First-principles data

Cs4PtSn9 (I4mm)
functional: GGA-PBEsol
formation energy per atom: -0.29 eV/atom